| Crystal | System | Functional | Remark | Removal energy (at the easiest site found, with any ligands taken from the surface) [eV] |
|---|---|---|---|---|
| initially clean Si(111)-(2×2) adatom–rest-atom surface after adsorption of 3.9 Br atoms per nm² | removal of one surface atom as SiBr4(g), 1.53 nm^2 surface supercell | HSE06//r2SCAN+rVV10 | not checked against measurements; an upper bound | 4.94 |
| β-Si₃N₄(0001) surface bearing 6.0 OH and 6.0 NH per nm², with 2.7 HCl per nm² adsorbed | removal of one surface atom as NH3(g), 1.50 nm^2 surface supercell | r2SCAN+rVV10 | not checked against measurements; a rebuilt layer, which a real surface needn't reach; an upper bound; the starting surface has a lower form | 1.24 |
| 4H-SiC(0001):H (one H per top Si atom) following adsorption of 6.1 HCl per square nanometre | removal of one surface atom as SiCl4(g), 0.98 nm^2 surface supercell | HSE06//r2SCAN+rVV10 | not checked against measurements; a rebuilt layer, which a real surface needn't reach; an upper bound; on the hexagonally stacked one of this polytype's two terraces | 0.83 |
| initially bare α-quartz SiO2(0001), closed by siloxane bridges, after adsorbing 7.0 HBr per nm² | removal of one surface atom as H2O(g), 1.44 nm² cell | HSE06//r2SCAN+rVV10 | not checked against measurements; a rebuilt layer, which a real surface needn't reach; an upper bound | 0.71 |
| originally bare ZrN(100) in which 7.2 N per nm² were replaced by 3 F apiece | removal of one surface atom as ZrF4(g), 0.84 nm^2 surface supercell | rev-vdW-DF2//r2SCAN+rVV10 | not checked against measurements; a rebuilt layer, which a real surface needn't reach; an upper bound | 2.07 |
| H-covered buckled-dimer Si₀.₅Ge₀.₅(100)-p(2×2) (8.2 H per nm², starting from the bare surface) | removal of one surface atom as GeH2(g), 1.23 nm^2 surface supercell | rev-vdW-DF2//r2SCAN+rVV10 | not checked against measurements; a rebuilt layer, which a real surface needn't reach; an upper bound; one random arrangement of the alloy | 3.51 |
| diamond(100)-(2×1), with one H on each dimer atom, after adsorbing 7.9 O per nm² | removal of one surface atom as CO2(g), 1.01 nm^2 surface supercell | rev-vdW-DF2//r2SCAN+rVV10 | not checked against measurements; an upper bound | 2.33 |
| initially clean Pd(111) after adsorption of 11.4 Br atoms per nm² | removal of one surface atom as PdBr2(g), 0.79 nm^2 surface supercell | r2SCAN+rVV10 | not checked against measurements; a rebuilt layer, which a real surface needn't reach; an upper bound; its electronic state is in doubt; r2SCAN+rVV10's magnetism here may be an artefact | 2.86 |
| Ge(110) with one H on every top Ge atom after H→Cl exchange of 6.6 per nm² | removal of one surface atom as GeCl2(g), 1.36 nm^2 surface supercell | HSE06//r2SCAN+rVV10 | not checked against measurements; an upper bound | 2.19 |
| initially bare tetragonal SrTiO3(001), SrO-ended, after adsorbing 14.9 HF per nm² | removal of one surface atom as SrF2(g), 1.21 nm² cell | RPBE//r2SCAN+rVV10 | not checked against measurements; a rebuilt layer, which a real surface needn't reach; an upper bound | 3.11 |
| initially bare NbN(100), after replacing 2.6 N per nm² by O | removal of one surface atom as NbO(g), 0.78 nm² cell | RPBE//r2SCAN+rVV10 | not checked against measurements; a rebuilt layer, which a real surface needn't reach; an upper bound | 5.66 |
| amorphous Si₂N₂O slab with 1.7 NH₂, 3.4 OH and 3.4 NH per square nanometre, after adsorbing 3.4 HCl per square nanometre | removal of one surface atom as NH3(g), 1.18 nm^2 surface supercell | rev-vdW-DF2//r2SCAN+rVV10 | not checked against measurements; a rebuilt layer, which a real surface needn't reach; an upper bound; one patch of a glass that a learned potential made; the starting surface has a lower form | 1.26 |